* Zr3Ta5C8 in No. 166, +0.8% [0001] uniaxial strain: PBE electronic density of states near the Fermi level (within about 0.4 eV) 0.281 states/eV per atom
* cubic ZrO2 in Fm-3m, at 6 GPa: PBE directionally averaged hole effective mass (harmonic mean) 0.706 m₀
* BaTiO3 in Amm2, -4.5% biaxial strain in the (010) plane, other dimensions held: rigid-ion Morse (force field) (remark: doubtful) elastic strain energy 73.53 meV per atom, mean biaxial stress (tension positive) -22.85 GPa
* Ti3Se4Te2 in No. 164: PBE+D3(BJ) electronic density of states near the Fermi level (within about 0.2 eV) 0.394 states/eV per atom